V3Ta2WC6 [P4mm] / OFR2 / density of states within about 0.4 eV of the Fermi level 0.482 states/eV per atom
Ga4NiCo3Ge4 [I-42m, #121] / r²SCAN (remark: not the ground state) / density of states within about 0.4 eV of the Fermi level 0.318 states/eV per atom / spin polarisation near the Fermi level -2.84 % / highest zone-centre vibration of the computed cell 280.4 cm⁻¹ / largest spin moment on one atom 0.990 μB / energy of mixing from CoGaGe and NiGaGe in the P4/nmm structure 0.427 meV/atom
AlB2-type tungsten diboride / LDA / density of states within about 0.4 eV of the Fermi level 0.437 states/eV per atom
Pb5SnC2 [I-4, #82] / HSE12s / density of states within about 0.4 eV of the Fermi level 0.204 states/eV per atom
Al2Au2VNb [C2/m, #12] / HSE06 / density of states within about 0.4 eV of the Fermi level 0.379 states/eV per atom / spin polarisation near the Fermi level -5.82 % / largest spin moment on one atom 2.494 μB
Pt4ScHfMg2Sr2 [C222, #21] / r²SCAN / density of states within about 0.4 eV of the Fermi level 0.524 states/eV per atom / highest zone-centre vibration of the computed cell 311.2 cm⁻¹ / energy of mixing from SrMgScPt2 and SrMgHfPt2 in the I-4m2 structure -7.142 meV/atom
WV [Pm-3m, #221] / OFR2 / density of states within about 0.4 eV of the Fermi level 0.882 states/eV per atom
In2CdNi9 [P-3m1, #164], on the lattice of Pt9CdIn2 / HISS / density of states within about 0.4 eV of the Fermi level 0.266 states/eV per atom / spin polarisation near the Fermi level -14.18 % / largest spin moment on one atom 1.003 μB
In6Ni2CuPd3 [R-3, #148], on the lattice of Pd3CuAu2In6 / r²SCAN / density of states within about 0.4 eV of the Fermi level 0.433 states/eV per atom
Hg4SiGe3Te4 [P3m1], -0.75% biaxial strain in the (0001) plane / HSE06 / density of states within about 0.4 eV of the Fermi level 0.124 states/eV per atom / energy relative to the unstrained cell 0.417 meV/atom / mean in-plane stress, positive in tension -0.295 GPa
Al2Ga4BSb7 [R3m, #160] / WC / density of states within about 0.4 eV of the Fermi level 0.056 states/eV per atom
ordered HfTa0.5Nb1.5N3 [R32, #155] / r2SCAN-L / density of states within about 0.4 eV of the Fermi level 0.327 states/eV per atom
Ga5AlP3Sb3 [P3m1], on the lattice of Ga5AlP3As3 / r²SCAN / density of states within about 0.4 eV of the Fermi level 0.055 states/eV per atom
ordered Ba2In1.5Ga1.5Si [Imm2, #44] / LDA / density of states within about 0.4 eV of the Fermi level 0.558 states/eV per atom
TiTe2S [P21/m, #11] / r2SCAN+D3(BJ) / density of states within about 0.4 eV of the Fermi level 0.252 states/eV per atom / highest zone-centre vibration of the computed cell 345.4 cm⁻¹ / energy of mixing from TiS3 and TiTe3 in the P21/m structure 12.57 meV/atom
SnGaZn2Ba [Fmm2, #42] / PBEsol / density of states within about 0.4 eV of the Fermi level 0.336 states/eV per atom / highest zone-centre vibration of the computed cell 188.4 cm⁻¹
GaIn2Sc2La [I4/mmm, #139] / vdW-DF-cx / density of states within about 0.4 eV of the Fermi level 0.719 states/eV per atom
ordered TaWS3.5Se0.5 [P3m1, #156] / LDA / density of states within about 0.4 eV of the Fermi level 0.341 states/eV per atom
Ti5Pb [P2/m] / r²SCAN / density of states within about 0.4 eV of the Fermi level 1.128 states/eV per atom / highest zone-centre vibration of the computed cell 282.2 cm⁻¹
Ga3La4Si5 [Cm, #8], on the lattice of Sc4Ga3Si5 / r²SCAN / density of states within about 0.4 eV of the Fermi level 0.522 states/eV per atom
In7N3As3Sb [Imm2], -2.4% uniaxial strain along [001] / HSEsol / density of states within about 0.4 eV of the Fermi level 0.075 states/eV per atom / energy relative to the unstrained cell 1.253 meV/atom / uniaxial stress, positive in tension -0.656 GPa
Mo2MgO4 [Fd-3m, #227], at 12 GPa / BLYP / density of states within about 0.4 eV of the Fermi level 0.485 states/eV per atom
Pb2Ru [I4/mcm, #140] / r2SCAN-L / density of states within about 0.4 eV of the Fermi level 0.916 states/eV per atom
BiAl2Ti8Sb [P-1, #2] / N12 / density of states within about 0.4 eV of the Fermi level 1.015 states/eV per atom
AlAu [P-3m1], 4 + 4 superlattice / MS2 (remark: doubtful) / density of states within about 0.4 eV of the Fermi level 0.317 states/eV per atom
Al5In2N4As3 [R3m, #160] / AM05 / density of states within about 0.4 eV of the Fermi level 0.227 states/eV per atom
ZnSc3C [Pm-3m, #221] / r²SCAN / density of states within about 0.4 eV of the Fermi level 0.859 states/eV per atom / highest zone-centre vibration of the computed cell 525.5 cm⁻¹
NbWMoS6 [Cm] / rVV10 / density of states within about 0.4 eV of the Fermi level 0.342 states/eV per atom / energy of mixing from W2MoS6 and Nb2MoS6 in the Cm structure 0.979 meV/atom
ordered MoPtSe3.5Te0.5 [P3m1, #156], on the lattice of Zr2Pt2Se7Te / PBEsol+SOC / density of states within about 0.4 eV of the Fermi level 0.679 states/eV per atom / largest spin moment on one atom 0.000 μB
HfBaP2 [C2/m, #12] / PBEsol / density of states within about 0.4 eV of the Fermi level 0.224 states/eV per atom / highest zone-centre vibration of the computed cell 317.0 cm⁻¹
Ta2GeP [Pc, #7] / r2SCAN+SOC / density of states within about 0.4 eV of the Fermi level 0.522 states/eV per atom
PdAuNiCr [Pmmm, #47] / BEEF-vdW / density of states within about 0.4 eV of the Fermi level 1.142 states/eV per atom / spin polarisation near the Fermi level 70.57 % / largest spin moment on one atom 3.352 μB / energy of mixing from CrAu2Pd and CrNi2Pd in the P4/mmm structure 44.01 meV/atom